## tetragonal TeO2(101) on top of rhombohedral Ga2O3(10-11), fit 2
r2SCAN+rVV10 results
work of separation: 1.27 J/m²
shortest distance across: 1.87 Å
interface dipole: -0.750 eV

## fcc Al(110) on top of cubic LaPb3(110)
r2SCAN+rVV10 results
work of separation: 1.53 J/m²
shortest distance across: 2.81 Å
contact potential: 0.971 eV

## L12 VIr3(110) on top of cubic ZnSe2(110)
r2SCAN+rVV10 results
remark: this method failed a lab check: work of separation
work of separation: 2.94 J/m²

## Fm-3m TiN(100) on P-4m2 CdZnTe2(001) [zincblende (100)], fit 3
r2SCAN+rVV10 results
remark: this method failed a lab check: work of separation
work of separation: 0.576 J/m²